Simulation summary

1. TmCo2Ge2 (I4/mmm): DFT (r2SCAN) rigidity modulus 82 GPa, Young modulus 199 GPa
2. rhombohedral Na$_2$Sn(SO$_4$)$_2$ (#166): DFT (r2SCAN) rigidity modulus 15 GPa, Young modulus 40 GPa
3. monoclinic dicopper tin trisulfide: r2SCAN+rVV10 rigidity modulus 29 GPa, Young modulus 77 GPa
4. monoclinic Y$_6$GaSe$_3$S$_2$ (#12): r2SCAN+rVV10 rigidity modulus 51 GPa, Young modulus 128 GPa